{"compound": "InScN2", "space_group": "P4/mmm", "system": "on the lattice of YScN2", "method": "RPBE", "calculated band-gap energy [eV]": 0.00}
{"compound": "BN", "space_group": "P63/mmc", "system": "ε_biax = -0.5% in the (0001) plane", "method": "HSE06@PBE", "calculated band-gap energy [eV]": 4.93, "experimental value": "unstrained BN (hexagonal, P63/mmc): band gap 5.96 eV (quasi-direct)"}
{"compound": "ordered HgS0.5Se0.5", "space_group": "P3m1", "system": "ε_biax = +1.2% in the (0001) plane", "method": "DFT (PBE)", "calculated band-gap energy [eV]": 0.00}
{"compound": "rocksalt YN", "system": "uniaxial strain ε = -0.8% along [110]", "method": "DFT (PBE)", "calculated band-gap energy [eV]": 0.18, "experimental value": "unstrained YN (Fm-3m): band gap 1.5 eV"}